Calculated properties

Formula & System & Theory & Nearest-neighbour C_ads–Ir_surf distance [Å] & d_max(Ir-C) within the adsorbate [Å] & r_max(C–C), adsorbate-internal bonds [Å] & Internal Ir-H bond length of the adsorbate [Å] & Internal C-H bond length of the adsorbate [Å] \\
\hline
Ir(cod)Cp adsorbed on Ir(111) & cod: 1,5-cyclooctadiene & rev-vdW-DF2 & 2.11 & 2.33 & 1.54 & 1.95 & 1.27 \\